Simulation summary

GGA-PBEsol gives the neutral lanthanum vacancy (VLa) in LaB₅C (P4mm) (56-atom supercell, elemental reference states) (remark: doubtful: it includes the strain energy of another functional's geometry) a formation energy of 2.30 eV.
PET-OMAD-S (machine-learned potential) predicts that a neutral Pt vacancy in BaPtSi3 (I4mm) (25-atom cell, from the pure elements) has a formation energy of 3.52 eV.